Calculated properties

Calculations on a neutral gallium antisite on the calcium site in CCa$_{2}$GaNi$_{2}$ (Immm, no. 71) (24 atoms per supercell) with DFT-r2SCAN yield a density of states within about 0.4 eV of the Fermi level of 0.397 states/eV per atom.
Calculations on a neutral aluminum monovacancy in AlPt$_{5}$ (P-62m, no. 189) (36 atoms per supercell) with DFT-PBEsol yield a density of states within about 0.4 eV of the Fermi level of 1.077 states/eV per atom.
With DFT-r2SCAN, we obtain for a cobalt atom occupying an iridium lattice site (9-fold site) in Ir$_{5}$Sn$_{7}$ (I4mm, no. 107) (1/15 substitution) a density of states within about 0.4 eV of the Fermi level of 0.357 states/eV per atom.
Calculations on Zn substituting for Au in Ca5Au2Sn (Fmmm) (1 in 8) with DFT-HSE06 yield a density of states within about 0.4 eV of the Fermi level of 0.463 states/eV per atom.
Calculations on NbTa$_{2}$W$_{5}$ (Pmm2, no. 25) with DFT-PBEsol yield a density of states within about 0.4 eV of the Fermi level of 0.789 states/eV per atom.
With DFT-PBEsol, we obtain for a neutral Zr vacancy in Zr4Ni7Ge6 (Im-3m) (34-atom cell) a density of states within about 0.4 eV of the Fermi level of 0.700 states/eV per atom.
With SCAN, we obtain for A15 Mo$_{3}$Si (Pm-3n, no. 223) a density of states within about 0.4 eV of the Fermi level of 0.455 states/eV per atom.
With DFT-HSE06, we obtain for a zinc atom occupying an aluminum lattice site (next to 4 Ag and 8 Al) in AgAl$_{3}$Ni (I4mm, no. 107) (1/15 substitution) a density of states within about 0.4 eV of the Fermi level of 0.311 states/eV per atom.